Computed values

r2SCAN+rVV10 predicts that Si(NCO)4 adsorbed on a full inhibitor layer of (dimethylamino)trimethylsilane (bound by SiMe3(NMe2) + H* → SiC3H9* + C2H7N; 2.8 per nm²) on a-SiO2 slab with 4.1 surface OH per nm² (supercell area of 1.45 nm²) (remark: one patch of a glass that a learned potential made; the slab has a lower form) has a shortest distance from the molecule's O to the surface's H of 2.06 Å, a height of the precursor's Si above the undisturbed layer's top heavy atom of 0.3 Å and a net Bader charge of the adsorbed molecule of -0.03 e.
r2SCAN+rVV10 gives MoO2Cl2 adsorbed on a full inhibitor layer of aniline (bound by aniline + OH* → C6H6N* + H2O; 3.3 per nm²) on OH-terminated hexagonal La2O3(0001) at a coverage of 10.0 OH nm⁻² (supercell area of 1.20 nm²) (remark: the slab has a lower form; the surface has many forms, and lower ones may exist) a shortest distance from the molecule's O to the surface's H of 2.02 Å, a height of the precursor's Mo above the undisturbed layer's top heavy atom of -0.3 Å and a net Bader charge of the adsorbed molecule of -0.13 e.
r2SCAN+rVV10 predicts that H2O adsorbed on a full inhibitor layer of benzenethiol (bound by PhSH → C6H5S* + ½ H2; 2.0 per nm²) on clean (110) surface of tungsten (supercell area of 1.48 nm²) has a shortest distance from the molecule's O to the surface's H of 2.29 Å and a net Bader charge of the adsorbed molecule of -0.04 e.
r2SCAN+rVV10 predicts that tricarbonyl(2,3-dimethylbutadiene)ruthenium adsorbed on SiC (4H polytype, (0001) surface, one OH bound to each top Si) (supercell area of 0.98 nm²) (remark: on the hexagonally stacked one of this polytype's two terraces) has a shortest distance from the molecule's O to the surface's H of 2.26 Å and a net Bader charge of the adsorbed molecule of 0.00 e.